Calculated properties

Formula; Symmetry; Case; Method; Remark; Result
ScGa2YN4; #65; -; MACE-MPA-0 (machine-learned potential); -; softest optical mode frequency at q = 0 (negative if unstable) -256.6 1/cm
CdMg2N2; P-3m1; -; GW (G0W0@PBE); -; calculated direct band gap 1.349 eV
MgAgBi; #216; -; DFT-PBEsol; without LO-TO splitting; highest-frequency Γ mode without LO–TO splitting 163 1/cm
rock-salt BaS; Fm-3m; -1.5% biaxial strain in the (111) plane; PET-OMat-S (machine-learned potential); -; "E_strain 3.303 meV per atom; mean biaxial stress (tension positive) -1.063 GPa"